First-principles data

Q: What does r2SCAN+rVV10 give for a Sn atom (bonded to 4 Cl) of gaseous tin tetrachloride (SnCl4) (isolated molecule)?
A: The tin–chlorine bond length is 2.30 Å.